{"formula": "AlGaTa3", "sg": "Cmmm", "case": "spin-orbit: if heavy", "xc": "the bands' velocities (r2SCAN, with PBEsol's spin-orbit correction)", "plasma energy in r2SCAN [eV]": 3.57}
{"formula": "Al7Ir8Mg", "sg": "Pm-3m", "case": "spin-orbit: if heavy", "xc": "the bands' velocities (r2SCAN, with PBEsol's spin-orbit correction)", "plasma energy in r2SCAN [eV]": 4.44}
{"formula": "RuNb2B2", "sg": "P4/mnc", "xc": "r2SCAN", "plasma energy in r2SCAN [eV]": 3.12, "resistivity at 300 K of a square wire 8 nm wide in r2SCAN [μΩ cm]": 84.8, "phonon-limited resistivity at 77 K by Ziman's formula in r2SCAN [μΩ cm]": 7.30, "Drude lifetime of the electrons at 300 K in r2SCAN [fs]": 7.6, "rise of the phonon-limited resistivity with temperature at 300 K in r2SCAN [% per K]": 0.399, "ratio of the highest to the lowest resistivity by direction in r2SCAN": 1.02}
{"formula": "Zn6Au5Tb3", "sg": "Immm", "xc": "r2SCAN", "plasma energy in r2SCAN [eV]": 4.37, "resistivity at 300 K of a square wire 8 nm wide in r2SCAN [μΩ cm]": 30.0, "phonon-limited resistivity at 77 K by Ziman's formula in r2SCAN [μΩ cm]": 7.68, "Drude lifetime of the electrons at 300 K in r2SCAN [fs]": 7.3, "rise of the phonon-limited resistivity with temperature at 300 K in r2SCAN [% per K]": 0.342, "ratio of the highest to the lowest resistivity by direction": 2.65}
{"formula": "AlHf2C MAX phase", "sg": "P6_3/mmc", "xc": "the bands' velocities (r2SCAN, with PBEsol's spin-orbit correction)", "plasma energy in r2SCAN [eV]": 4.22}
{"formula": "AuAgPd", "sg": "I4_1/amd", "case": "spin-orbit: if heavy", "xc": "the bands' velocities (r2SCAN, with PBEsol's spin-orbit correction)", "plasma energy in r2SCAN [eV]": 5.25}
{"formula": "Zr8C3N4", "sg": "C2/m", "xc": "r2SCAN", "plasma energy in r2SCAN [eV]": 3.64, "resistivity at 300 K of a square wire 8 nm wide in r2SCAN [μΩ cm]": 39.3, "phonon-limited resistivity at 77 K by Ziman's formula in r2SCAN [μΩ cm]": 1.62, "Drude lifetime of the electrons at 300 K in r2SCAN [fs]": 15.8, "rise of the phonon-limited resistivity with temperature at 300 K [% per K]": 0.468, "ratio of the highest to the lowest resistivity by direction in r2SCAN": 1.28}
{"formula": "HfScN2", "sg": "I4_1/amd", "xc": "r2SCAN", "plasma energy in r2SCAN [eV]": 6.78, "resistivity at 300 K of a square wire 8 nm wide in r2SCAN [μΩ cm]": 19.9, "phonon-limited resistivity at 77 K by Ziman's formula in r2SCAN [μΩ cm]": 0.78, "Drude lifetime of the electrons at 300 K in r2SCAN [fs]": 9.6, "rise of the phonon-limited resistivity with temperature at 300 K in r2SCAN [% per K]": 0.477, "ratio of the highest to the lowest resistivity by direction in r2SCAN": 1.17}
{"formula": "Ir2Sc6O", "sg": "P2_1/c", "xc": "r2SCAN", "plasma energy in r2SCAN [eV]": 1.71, "resistivity at 300 K of a square wire 8 nm wide in r2SCAN [μΩ cm]": 230.1, "phonon-limited resistivity at 77 K by Ziman's formula in r2SCAN [μΩ cm]": 41.21, "Drude lifetime of the electrons at 300 K [fs]": 7.4, "rise of the phonon-limited resistivity with temperature at 300 K in r2SCAN [% per K]": 0.357, "ratio of the highest to the lowest resistivity by direction in r2SCAN": 1.46}
{"formula": "Al9Co2", "sg": "P2_1/c", "xc": "r2SCAN", "plasma energy in r2SCAN [eV]": 3.17, "resistivity at 300 K of a square wire 8 nm wide in r2SCAN [μΩ cm]": 41.7, "phonon-limited resistivity at 77 K by Ziman's formula in r2SCAN [μΩ cm]": 2.55, "Drude lifetime of the electrons at 300 K in r2SCAN [fs]": 17.5, "rise of the phonon-limited resistivity with temperature at 300 K in r2SCAN [% per K]": 0.403, "ratio of the highest to the lowest resistivity by direction in r2SCAN": 2.73}
{"formula": "Ir2Os4Hf3Sc3", "sg": "Pmm2", "xc": "r2SCAN", "plasma energy in r2SCAN [eV]": 4.53, "resistivity at 300 K of a square wire 8 nm wide in r2SCAN [μΩ cm]": 15.8, "phonon-limited resistivity at 77 K by Ziman's formula in r2SCAN [μΩ cm]": 0.45, "Drude lifetime of the electrons at 300 K [fs]": 82.4, "rise of the phonon-limited resistivity with temperature at 300 K in r2SCAN [% per K]": 0.367, "ratio of the highest to the lowest resistivity by direction in r2SCAN": 1.29}
{"formula": "Hf4B4BiS", "sg": "P-6m2", "case": "spin-orbit: if heavy", "xc": "the bands' velocities (r2SCAN, with PBEsol's spin-orbit correction)", "plasma energy in r2SCAN [eV]": 4.19}
{"formula": "YZn10Al2", "sg": "Fmmm", "xc": "r2SCAN", "plasma energy in r2SCAN [eV]": 5.17, "resistivity at 300 K of a square wire 8 nm wide in r2SCAN [μΩ cm]": 27.4, "phonon-limited resistivity at 77 K by Ziman's formula in r2SCAN [μΩ cm]": 3.35, "Drude lifetime of the electrons at 300 K in r2SCAN [fs]": 10.2, "rise of the phonon-limited resistivity with temperature at 300 K in r2SCAN [% per K]": 0.354, "ratio of the highest to the lowest resistivity by direction in r2SCAN": 1.46}
{"formula": "Hf5O2N5", "sg": "C2/m", "xc": "r2SCAN", "plasma energy in r2SCAN [eV]": 2.99, "resistivity at 300 K of a square wire 8 nm wide in r2SCAN [μΩ cm]": 37.8, "phonon-limited resistivity at 77 K by Ziman's formula in r2SCAN [μΩ cm]": 5.63, "Drude lifetime of the electrons at 300 K in r2SCAN [fs]": 10.9, "rise of the phonon-limited resistivity with temperature at 300 K in r2SCAN [% per K]": 0.445, "ratio of the highest to the lowest resistivity by direction in r2SCAN": 7.72}
{"formula": "Zr2ScN3", "sg": "Pnnm", "xc": "r2SCAN", "plasma energy in r2SCAN [eV]": 2.55, "resistivity at 300 K of a square wire 8 nm wide in r2SCAN [μΩ cm]": 54.4, "phonon-limited resistivity at 77 K by Ziman's formula in r2SCAN [μΩ cm]": 1.91, "Drude lifetime of the electrons at 300 K in r2SCAN [fs]": 21.2, "rise of the phonon-limited resistivity with temperature at 300 K [% per K]": 0.487, "ratio of the highest to the lowest resistivity by direction in r2SCAN": 1.61}
{"formula": "Zr8C3O2", "sg": "C2/m", "xc": "r2SCAN", "plasma energy in r2SCAN [eV]": 2.48, "resistivity at 300 K of a square wire 8 nm wide in r2SCAN [μΩ cm]": 76.0, "phonon-limited resistivity at 77 K by Ziman's formula in r2SCAN [μΩ cm]": 10.75, "Drude lifetime of the electrons at 300 K in r2SCAN [fs]": 8.8, "rise of the phonon-limited resistivity with temperature at 300 K [% per K]": 0.399, "ratio of the highest to the lowest resistivity by direction in r2SCAN": 2.39}
{"formula": "In2CuS4", "sg": "Fd-3m", "xc": "r2SCAN", "plasma energy in r2SCAN [eV]": 2.18, "resistivity at 300 K of a square wire 8 nm wide in r2SCAN [μΩ cm]": 73.7, "phonon-limited resistivity at 77 K by Ziman's formula in r2SCAN [μΩ cm]": 6.06, "Drude lifetime of the electrons at 300 K in r2SCAN [fs]": 23.9, "rise of the phonon-limited resistivity with temperature at 300 K in r2SCAN [% per K]": 0.375, "ratio of the highest to the lowest resistivity by direction in r2SCAN": 1.00}
{"formula": "Zr3C2Bi", "sg": "P6_3/mmc", "case": "spin-orbit: if heavy", "xc": "the bands' velocities (r2SCAN, with PBEsol's spin-orbit correction)", "plasma energy in r2SCAN [eV]": 4.82}
{"formula": "AlPt2", "sg": "Fm-3m", "case": "spin-orbit: if heavy", "xc": "the bands' velocities (r2SCAN, with PBEsol's spin-orbit correction)", "plasma energy in r2SCAN [eV]": 7.40}
{"formula": "SnPd3Mg6", "sg": "Cmmm", "xc": "r2SCAN", "plasma energy in r2SCAN [eV]": 4.79, "resistivity at 300 K of a square wire 8 nm wide in r2SCAN [μΩ cm]": 24.1, "phonon-limited resistivity at 77 K by Ziman's formula in r2SCAN [μΩ cm]": 2.33, "Drude lifetime of the electrons at 300 K in r2SCAN [fs]": 16.6, "rise of the phonon-limited resistivity with temperature at 300 K in r2SCAN [% per K]": 0.357, "ratio of the highest to the lowest resistivity by direction in r2SCAN": 1.84}
{"formula": "α-Zr5Si4", "xc": "r2SCAN", "plasma energy in r2SCAN [eV]": 2.25, "resistivity at 300 K of a square wire 8 nm wide in r2SCAN [μΩ cm]": 95.2, "phonon-limited resistivity at 77 K by Ziman's formula in r2SCAN [μΩ cm]": 10.00, "Drude lifetime of the electrons at 300 K in r2SCAN [fs]": 11.7, "rise of the phonon-limited resistivity with temperature at 300 K in r2SCAN [% per K]": 0.384, "ratio of the highest to the lowest resistivity by direction": 2.21}
{"formula": "Ba12PdAu6", "sg": "R-3", "xc": "r2SCAN", "plasma energy in r2SCAN [eV]": 1.54, "resistivity at 300 K of a square wire 8 nm wide in r2SCAN [μΩ cm]": 198.7, "phonon-limited resistivity at 77 K by Ziman's formula in r2SCAN [μΩ cm]": 44.32, "Drude lifetime of the electrons at 300 K [fs]": 11.1, "rise of the phonon-limited resistivity with temperature at 300 K in r2SCAN [% per K]": 0.337, "ratio of the highest to the lowest resistivity by direction in r2SCAN": 1.39}
{"formula": "ordered Hf0.5Ti0.5B2", "sg": "P6/mmm", "case": "spin-orbit: if heavy", "xc": "the bands' velocities (r2SCAN, with PBEsol's spin-orbit correction)", "plasma energy in r2SCAN [eV]": 4.06}
{"formula": "NiHf3Ge3", "sg": "C2/m", "xc": "r2SCAN", "plasma energy in r2SCAN [eV]": 2.44, "resistivity at 300 K of a square wire 8 nm wide in r2SCAN [μΩ cm]": 92.9, "phonon-limited resistivity at 77 K by Ziman's formula in r2SCAN [μΩ cm]": 13.01, "Drude lifetime of the electrons at 300 K [fs]": 10.8, "rise of the phonon-limited resistivity with temperature at 300 K in r2SCAN [% per K]": 0.357, "ratio of the highest to the lowest resistivity by direction in r2SCAN": 1.53}